Calculated properties

1. PbS in P63/mmc: DFT (PBE) (remark: doubtful: it includes the strain energy of another functional's geometry) total energy with respect to the NaCl-type structure 60.26 meV/atom
2. LiI in P63mc: PET-OMAD-S (machine-learned potential) total energy with respect to the NaCl-type structure 7.43 meV/atom
3. AgCl in P63mc: GFN1-xTB (tight binding) total energy with respect to the NaCl-type structure -41.15 meV/atom